First-principles data

transition-state theory on r2SCAN+rVV10 run on β-Si3N4(0001) with 6.0 OH and 6.0 NH per nm², carrying the product of Mo(CO)6 → Mo(CO)5* + CO, reaction Mo(CO)5* + H2 → Mo(CO)4(H2)* + CO, 1.50 nm² cell, gas at 10 Pa (remark: not checked against measurements; the ligand could probably leave far faster unaided; the slab has a lower form) finished: log₁₀ of the net reaction rate per surface site (s⁻¹) at 150 °C, side reactions ignored = -8.0, log₁₀ of the net reaction rate per surface site (s⁻¹) at 250 °C, side reactions ignored = -5.2, log₁₀ of the net reaction rate per surface site (s⁻¹) at 350 °C, side reactions ignored = -3.3, log₁₀ of the net reaction rate per surface site (s⁻¹) at 450 °C, side reactions ignored = -2.0
transition-state theory on rev-vdW-DF2//r2SCAN+rVV10 run on amorphous HfO2 with 6.7×10¹⁴ OH/cm², reaction O-[C3H9Si]* + HfCp2Me2 → O-Hf(C5H5)2Me* + [C3H9Si]Me (HfCp2Me2 = bis(cyclopentadienyl)dimethylhafnium) at a full inhibitor layer of (dimethylamino)trimethylsilane (bound by SiMe3(NMe2) + H* → SiC3H9* + C2H7N; 2.5 per nm²), less one molecule per cell,, 1.19 nm² cell, gas at 10 Pa (remark: not checked against measurements; a higher saddle may lie on the way; an unconfirmed saddle; one patch of a glass that a learned potential made; with estimated vibrations) finished: log₁₀ of the net reaction rate per surface site (s⁻¹) at 150 °C, side reactions ignored = -32.6, log₁₀ of the net reaction rate per surface site (s⁻¹) at 250 °C, side reactions ignored = -26.9, log₁₀ of the net reaction rate per surface site (s⁻¹) at 350 °C, side reactions ignored = -23.0
transition-state theory on optB88-vdW//r2SCAN+rVV10 run on amorphous SiO2 with 4.1×10¹⁴ OH/cm², reaction [C2H3O2]* + HfI4 → I* + [C2H3O2]HfI3 at a full inhibitor layer of acetic acid (bound by AcOH + OH* → C2H3O2* + H2O; 3.4 per nm²), less one molecule per cell,, 1.45 nm² cell, gas at 10 Pa (remark: not checked against measurements; one patch of a glass that a learned potential made; the slab has a lower form; with estimated vibrations) finished: log₁₀ of the net reaction rate per surface site (s⁻¹) at 150 °C, side reactions ignored = -6.9, log₁₀ of the net reaction rate per surface site (s⁻¹) at 250 °C, side reactions ignored = -3.8, log₁₀ of the net reaction rate per surface site (s⁻¹) at 350 °C, side reactions ignored = -3.3
transition-state theory on r2SCAN+rVV10 run on bare W(110), reaction Mo(PhEt)2 → C16H19Mo* + H* (by C-H scission; Mo(PhEt)2 = bis(ethylbenzene)molybdenum) at a full inhibitor layer of butanethiol (bound by BuSH → C4H9* + S* + ½ H2; 2.7 per nm²), 1.48 nm² cell, gas at 10 Pa (remark: not checked against measurements; a structure isn't fully relaxed; an unconfirmed saddle; assumes that the H is carried off; the inhibitors move aside, over an unknown barrier; with estimated vibrations) finished: log₁₀ of the net reaction rate per surface site (s⁻¹) at 150 °C, side reactions ignored = -6.8, log₁₀ of the net reaction rate per surface site (s⁻¹) at 250 °C, side reactions ignored = -6.1, log₁₀ of the net reaction rate per surface site (s⁻¹) at 350 °C, side reactions ignored = -5.6
transition-state theory on optB88-vdW//r2SCAN+rVV10 run on Ru (0001), bare, reaction HfCl4 → HfCl3* + Cl* at a full inhibitor layer of ethanol (bound by EtOH → C2H5O* + ½ H2; 5.7 per nm²), 1.57 nm² cell, gas at 10 Pa (remark: not checked against measurements; a higher saddle may lie on the way; from a constrained structure, not a true saddle; the inhibitors move aside, over an unknown barrier; the top may be a constrained point on the way into the layer; with estimated vibrations) finished: log₁₀ of the net reaction rate per surface site (s⁻¹) at 150 °C, side reactions ignored = -2.6, log₁₀ of the net reaction rate per surface site (s⁻¹) at 250 °C, side reactions ignored = -2.3, log₁₀ of the net reaction rate per surface site (s⁻¹) at 350 °C, side reactions ignored = -2.0
transition-state theory on rev-vdW-DF2//r2SCAN+rVV10 run on amorphous Al2O3 with 7.2×10¹⁴ OH/cm², reaction GaMe3 → GaMe2* + Me* (GaMe3 = trimethylgallium), 1.11 nm² cell, gas at 10 Pa (remark: this method missed its lab check on sticking probabilities; includes a surface proton's move; one patch of a glass that a learned potential made; other bonds change too; the product can fall back, so it assumes a further step that takes 1 s; the slab has a lower form; with estimated vibrations) finished: log₁₀ of the net reaction rate per surface site (s⁻¹) at 150 °C, side reactions ignored = -8.5, log₁₀ of the net reaction rate per surface site (s⁻¹) at 250 °C, side reactions ignored = -9.6, log₁₀ of the net reaction rate per surface site (s⁻¹) at 350 °C, side reactions ignored = -10.4, log₁₀ of the net reaction rate per surface site (s⁻¹) at 450 °C, side reactions ignored = -10.9